Computed values

cubic Mn₃Ir (Pm3̄m); LAK; magnetic moment 3.24 μB/atom